DFT results

With r2SCAN, we obtain for wurtzite ZnO with 4.17% Li and 4.17% Sc on the cation sublattice (stress-free, one quasi-random Zn44Li2Sc2O48 cell) (remark: not checked against measurements) a c-axis longitudinal acoustic velocity with piezoelectric stiffening of 6.33 km/s.

With r2SCAN, we obtain for interstitial hydrogen in low-density amorphous InGaZnO₄ (5.53 g/cm³) (charge -1, with H bonded to Zn at 1.76 Å, In at 1.94 Å, and 2.44 Å from the nearest O) (remark: a learned potential made the glass; this method's wavenumbers just missed their lab check) an ω_max of H (harmonic) of 1301 cm^-1 and a q_Bader(H) of -0.48 e.

Calculations on atomic Si adsorbed on Al/Sc-terminated Al3Sc(111) with rev-vdW-DF2 yield a net adsorbate charge (Bader partitioning of the electron density) of -1.56 e, a work function shift on adsorption at 1 adsorbate per 1.16 nm² of 0.01 eV and a highest harmonic vibrational frequency of the adsorbate of 237 cm^-1.

With PBEsol on HSE06 geometries, we obtain for F on O's site next to a vacancy of O in monoclinic HfO2 (P21/c) (charge -2, spin 1/2, on the O site with 4 Hf at a mean 2.20 Å and the O site with 3 Hf at a mean 2.08 Å, about C1 symmetry, nucleus: Hf with 6 O at 2.13 to 2.32 Å, 3.17 Å from the atom with the most spin) a Voronoi spin population of the atom of 0.163 electrons.

With harmonic transition-state theory on optB88-vdW//rev-vdW-DF2, we obtain for the reaction Zr(CH3)(Cp)* → Zr(Cp)* + CH3* on Si-terminated ZrSi2(021) (axes c < a < b) (remark: the same calculation in rev-vdW-DF2 missed its lab check on barriers) a log10(k_f/s⁻¹) at 200 °C of 11.4, a log10(k_f/s⁻¹) at 300 °C of 11.6, a log10(k_f/s⁻¹) at 400 °C of 11.8 and a common logarithm of the rate constant of the back reaction in s⁻¹ per site, at 300 °C and unit coverages of 1.8.

With HSE06, we obtain for V_O + H near the interface of a-Al₂O₃ on a-InGa₃Zn₂O₈ (0.4 Å into the amorphous Al2O3 from interface 2) (remark: one site in one model; includes a wider rearrangement of the stack; a lower structure may be missing; the passivant doesn't stay bonded at the defect; not checked against measurements) a dissociation energy for release of a free H atom, E_F = E_VBM of a-InGa₃Zn₂O₈ of 5.28 eV, a binding energy with respect to atomic H (positive = exothermic binding) at E_F = E_V + E_g/2 of amorphous InGa₃Zn₂O₈ of 3.85 eV and an energy released on binding a free H atom, with the Fermi level at the conduction-band minimum of amorphous InGa₃Zn₂O₈ of 2.42 eV.

With r2SCAN+rVV10, we obtain for a substrate-free Hf₀.₅Zr₀.₅O₂ film with a thickness of 6 cation layers, cut parallel to the (001) plane of the polar Pca21 crystal (polar axis c, Hf and Zr in alternate planes, at +3% biaxial strain, bare, faces named by its polarization as cut) (remark: not checked against measurements; the film left that phase as it relaxed, and what it became depends on the search; the k-mesh can miss a band edge) an ionization energy (IE) of the surface toward which the polarization points of 7.60 eV, an ionisation energy I of the surface with negative bound charge of 7.59 eV, a χ (P⁺ surface) of 3.64 eV, an E_ea (negatively polarised face) of 3.64 eV and a calculated band-gap energy (counting any surface states) of 3.95 eV.

Calculations on the phosphorus-vacancy pair (PC–VC) in 4H-SiC (4H polytype, charge 0, spin 1/2, on the hexagonal site of C and the quasi-cubic site of C, about Cs symmetry, nucleus: Si with 2 C at 1.95 Å, 1 P at 2.26 Å and 1 Si at 2.37 Å, 2.83 Å from the atom with the most spin) with PBEsol on HSE06 geometries (remark: this charge is never the stable one) yield a Voronoi spin population of the atom of 0.109 electrons.

With r2SCAN, we obtain for molecular O₂ trapped interstitially in an amorphous In/Ga/Zn oxide, In:Ga:Zn = 2:1:2 (at a site beside a void where it rests at charge 0 as a triplet O2 molecule, with O bonded to Zn at 2.45 Å, and O bonded to no metal) (remark: a learned potential made the glass; not checked against measurements, and a related check on crystals missed; one site in one model; includes a lasting rearrangement of the glass) an effective two-electron correlation energy (U_eff) of 0.22 eV.

With PBEsol, we obtain for substitutional zinc (ZnNi) in Ni a site-projected magnetic moment at the solute, μ_solute of 0.0 μ_B and a total magnetization change on defect formation of -1.8 μ_B.

With B2GP-PLYP-D3(BJ)//ωB97X-D3(BJ), we obtain for the gas-phase electron-impact reaction e + C₅F₁₀O → CF₃CFC(O)CF₃⁺ + CF₃ + 2e with rearrangement of the cation (parent molecule: perfluoro(3-methyl-2-butanone)) (remark: this method's mean absolute error is over its lab check's limit) a 0 K thermochemical threshold energy of 13.42 eV.

With rev-vdW-DF2//r2SCAN+rVV10, we obtain for a full inhibitor layer of aniline (bound by aniline + OH* → C6H6N* + H2O) on hydroxylated (0001) surface of hexagonal La₂O₃ with 10.0 OH groups per nm² (1.20 nm² cell, 3.3 molecules per nm²) (remark: r2SCAN+rVV10 missed its lab check on layers' densities and losses; sensitive to the site; the full layer is unfavourable at 200 °C and 100 Pa; the slab has a lower form) a total reaction energy of the layer divided by its number of molecules of 0.44 eV and a reaction energy of re-inserting the least stable molecule into the layer of 0.74 eV.

With transition-state theory on HSE06-D3(BJ)//r2SCAN+rVV10, we obtain for the reaction Si2H6(g) → SiH3* + SiH3* (dissociative adsorption; the two halves go to facing atoms of two dimer rows) at whichever two nearby dimer atoms give the lowest path (bare Si and bare Si) on clean Si(001)-2×1, strained by −3.0% in its plane (2.22 nm² cell) (remark: r2SCAN+rVV10 missed its lab check on barriers; a state with two lone dangling bonds may have a lower, spin-polarized form) a log10 k (s⁻¹) for barrier crossing from the adsorbed state, 800 °C of 10.1 and a log10 k (s⁻¹) for barrier crossing from the adsorbed state, 1000 °C of 10.4.

With transition-state theory on rev-vdW-DF2//r2SCAN+rVV10, we obtain for the reaction CH3S* + H2O → MeSH + OH* at a full inhibitor layer of methanethiol (bound by MeSH → CH3S* + ½ H2; 6.1 per nm²) on clean (111) surface of copper (1.48 nm² cell, gas at 10 Pa) (remark: r2SCAN+rVV10 missed its lab check on layers' densities and losses; a higher saddle may lie on the way; a lower path may exist) a log10 of the net rate per site in s⁻¹ at 150 °C, ignoring competing reactions of -7.4, a log10 of the net rate per site in s⁻¹ at 250 °C, ignoring competing reactions of -5.7, a log10 of the net rate per site in s⁻¹ at 350 °C, ignoring competing reactions of -4.7 and a log10 of the net rate per site in s⁻¹ at 450 °C, ignoring competing reactions of -4.0.

With harmonic transition-state theory on r2SCAN+rVV10//rev-vdW-DF2, we obtain for the reaction Al(C2H5)* + H* → Al* + C2H6* on Al/Ir-terminated IrAl(110) (remark: the same calculation in rev-vdW-DF2 missed its lab check on barriers) a log10 of the site-normalized forward rate constant in s⁻¹ at unit coverages, 200 °C of -7.6, a log10 of the site-normalized forward rate constant in s⁻¹ at unit coverages, 300 °C of -4.1, a log10 of the site-normalized forward rate constant in s⁻¹ at unit coverages, 400 °C of -1.7 and a common logarithm of the rate constant of the back reaction in s⁻¹ per site, at 300 °C and unit coverages of 4.5.

Calculations on the gas-phase dissociation YHEt2⁻ (rearranged) → YEt2⁻ (rearranged) + H with ωB97M-V//ωB97X-D3(BJ) (remark: not checked against measurements) yield a dissociation energy at 0 K of 2.82 eV.

Calculations on a free-standing wire, 0.8 nm across and running along [21̄1̄0], of Ru (P6₃/mmc, No. 194) (10 atoms per repeat) with r2SCAN (remark: magnetic here, unlike the bulk, perhaps spuriously; functionals differ widely on its moments) yield a DOS at E_F of 1.08 states/(eV atom).

Calculations on the reaction Si-O + H2 → Si-H + H-O of one molecule with one Si-O bond in amorphous HfSiO4 (at one 1.65 Å bond picked as typical, with the attacked Si bonded to 4 O, and the leaving O to 1 Si and 2 Hf at angles of 95° and 127° to the bond) with PBE0-D3(BJ) on r2SCAN+rVV10 geometries (remark: a learned potential made the glass; a higher saddle may lie on the way) yield a calculated HOMO–LUMO gap of the transition-state cell at Γ of 6.61 eV.

With HSE06-D3//r2SCAN+rVV10, we obtain for AlCl₃ adsorbed on AlN(0001) with NH₂ on 3/4 of the top Al atoms and NH₃ on the remaining 1/4 (coverage 1.00 per nm², intact) (remark: not checked against measurements; the slab has an unscreened polarization field; counts from the monomer, though the vapour can be largely dimers) a ΔE_ads (negative means binding) of -2.76 eV.

With rev-vdW-DF2//r2SCAN+rVV10, we obtain for an inhibitor layer of butyl(dimethylamino)dimethylsilane (bound by SiMe2(nBu)(NMe2) → SiC8H20N* + ½ H2) on clean (110) surface of tungsten (1.48 nm² cell) (remark: r2SCAN+rVV10 missed its lab check on layers' densities and losses) a stepwise reaction energy per added molecule for a coverage increase from 0 to 0.7 molecules/nm² of -1.65 eV, a stepwise reaction energy per added molecule for a coverage increase from 0.7 to 1.3 molecules/nm² of -1.51 eV, a stepwise reaction energy per added molecule for a coverage increase from 1.3 to 2 molecules/nm² of -0.60 eV and a stepwise reaction energy per added molecule for a coverage increase from 2 to 2.7 molecules/nm² of 0.07 eV.

Calculations on the reaction N-H* + WF6 → N-WF5* + HF (first ligand exchange) on β-Si₃N₄(0001), surface coverage 6.0 NH₂ nm⁻² and 6.0 NH nm⁻² (1.50 nm² cell) with r2SCAN+rVV10 (remark: other bonds change too) yield a q_Bader of the reacting H atom at the TS of 0.54 e, a q_Bader of the reacting W atom at the TS of 3.33 e and a q_Bader of the reacting F atom at the TS of -0.78 e.

With PBE0-D3(BJ), we obtain for the gas-phase reaction SiMe3(OEt) + NH3 → SiMe2(NH2)(OEt) + CH4 a ΔrH(298 K) of -62.6 kJ mol⁻¹ and a reaction entropy ΔS_r (298 K, 1 bar) of -3 J/(mol K).

With r2SCAN+rVV10, we obtain for a gain peak (mostly the O-H stretch of hydrogen-bonded OH bonded to Si; the higher in wavenumber of 2 such) in the infrared difference spectrum (after less before, reacting groups only, field normal to the surface, 20 cm-1 line width) of the step O-H* + Si(nPr)(OMe)3 → O-Si(nPr)(OMe)2* + MeOH on amorphous SiO2 with 4.1 OH per nm² (1.5 nm² cell) (remark: such values missed their lab check in r2SCAN+rVV10; one small patch, and a learned potential made the glass; the product may have lower forms) a harmonic vibrational frequency of 3441 cm^-1.

With r2SCAN, we obtain for S at the Rh(111)/TaN(0001) coincidence interface with N-terminated WC-type TaN (substituting on the most compressed Rh site, one solute atom per 1.00 nm², matched at 16:13 surface cells, rotated by 13.9°, TaN strained by 1.5% and 1.5%) (remark: not checked against measurements; an idealized interface, with no sites tried inside the TaN) a segregation energy ΔE_seg from a bulk Rh substitutional site (negative if bound) of -0.18 eV.